Ni13Zn3 (#38) by DFT (r2SCAN) → energy of the cheapest swap of two unlike atoms -0.15 eV
Zr3Pd3Al2 (#193) by DFT (r2SCAN) → energy of the cheapest swap of two unlike atoms 1.01 eV
FeCo6 (#12) by DFT (r2SCAN) → energy of the cheapest swap of two unlike atoms -0.03 eV
Sn5Te6 (#166) by r²SCAN+rVV10 → energy of the cheapest swap of two unlike atoms 1.22 eV
Ta3GaC2 (P63/mmc) by DFT (r2SCAN) → energy of the cheapest swap of two unlike atoms 4.62 eV
GaAsSe (Pbam), elements: metals by r²SCAN+rVV10 (remark: another defect is cheaper) → energy of the cheapest swap of two unlike atoms 2.87 eV
Cu2InBSe4 (#121), elements: metals by DFT (r2SCAN) → energy of the cheapest swap of two unlike atoms 0.89 eV
Pd13Al2 (#2) by DFT (r2SCAN) → energy of the cheapest swap of two unlike atoms -0.04 eV
CaYCu (#63) by r²SCAN+rVV10 → energy of the cheapest swap of two unlike atoms 0.52 eV
Ti7Co3 (#186) by DFT (r2SCAN) → energy of the cheapest swap of two unlike atoms 0.55 eV
AgCdGaTe3 (#8), elements: metals by r²SCANh → energy of the cheapest swap of two unlike atoms 0.12 eV
CdAsP (#33), elements: metals by DFT (r2SCAN) → energy of the cheapest swap of two unlike atoms 2.05 eV
Cu2InAlS4 (#82) by r²SCAN+rVV10 → energy of the cheapest swap of two unlike atoms 0.09 eV
AgCuCdSiS4 (#7), elements: metals by DFT (r2SCAN) → energy of the cheapest swap of two unlike atoms 0.18 eV
Ag2HgGeSeS3 (#7), elements: metals by DFT (r2SCAN) → energy of the cheapest swap of two unlike atoms 0.14 eV
Fe2MoAl (Fm-3m) by DFT (r2SCAN) → energy of the cheapest swap of two unlike atoms 0.88 eV